Compound  Symmetry  System  Method  Longest Gd–neighbour distance in the first coordination sphere [Å]  (010) out-of-plane strain [%]
barium gadolinium silicide BaGdSi4  Immm  +2% biaxial strain in the (010) plane  DFT (PBEsol)  3.155  -1.622